| crystal | functional | remark | log10 of the reverse rate constant in s⁻¹ at 300 °C, per site at unit coverages |
|---|---|---|---|
| the reaction CHCCHC* → CHCCC* + H* on Al-terminated θ-CuAl2(001) | harmonic transition-state theory on optB88-vdW//rev-vdW-DF2 | the same calculation in rev-vdW-DF2 missed its lab check on barriers | 4.3 |
| CH₃CH₂C(O)CHCHCHCH* + O* → CH₃CHC(O)CHCHCHCH* + OH* step on the (111) surface of Ni | harmonic transition-state theory on r²SCAN+rVV10//rev-vdW-DF2 | the same calculation in rev-vdW-DF2 missed its lab check on barriers; close to its periodic image, so may depend on the cell's size; the barrier may be too low, as DFT didn't follow the whole path | 5.8 |
| the reaction H2O* + Cl* → HCl* + OH* on Al-terminated Al3Ta(110) | harmonic transition-state theory on r²SCAN+rVV10//rev-vdW-DF2 | the same calculation in rev-vdW-DF2 missed its lab check on barriers | 11.1 |
| dissociation of adsorbed CH₂NCH into CH₂NC* and H* on Si-terminated NiSi₂(111) | harmonic transition-state theory on rev-vdW-DF2 | this method missed its lab check on barriers | 6.3 |
| reaction MoCp(NO)* → Mo(NO)* + (Cp)* on Mo(111) | harmonic transition-state theory on optB88-vdW//rev-vdW-DF2 | the same calculation in rev-vdW-DF2 missed its lab check on barriers; a reactant or product has no intact minimum | 7.9 |
| SiHOC(CH₃)(CHC(CH₃)(O))* → SiOC(CH₃)(CHC(CH₃)(O))* + H* on Ru(101̄5) | harmonic transition-state theory on optB88-vdW//rev-vdW-DF2 | the same calculation in rev-vdW-DF2 missed its lab check on barriers | 5.7 |
| dissociation of adsorbed cyclo[CH(SiI)CHCHCHCH] into adsorbed Cp and adsorbed SiI on Si-terminated C54-TiSi₂(111) | harmonic transition-state theory on r²SCAN+rVV10//rev-vdW-DF2 | the same calculation in rev-vdW-DF2 missed its lab check on barriers; the surface itself rearranges | 6.2 |
| the reaction HCHO* → CH2* + O* on Sc/Si-terminated ScSi(010) (axes c < a < b) | harmonic transition-state theory on RPBE//rev-vdW-DF2 | the program warned about an electronic state | -2.8 |